compound & system & method & remark & net number of Mo atoms deposited per unit area per cycle at 200 °C [atoms/nm²] \\
\hline
thermal ALD of Mo on Mo(110) using Mo(PF3)6 and HCOOH & doses: 10 Pa for 2 s then 100 Pa for 10 s, with 5 s purges & a mean-field microkinetic model on optB88-vdW//rev-vdW-DF2 (worse than guessing on published processes) & this model missed its lab check; saturation is unsure, as dense layers rebuild the surface; no growth of Mo, with solid MoC favoured; that may be false, as this functional puts deposition too far uphill & 0.00 \\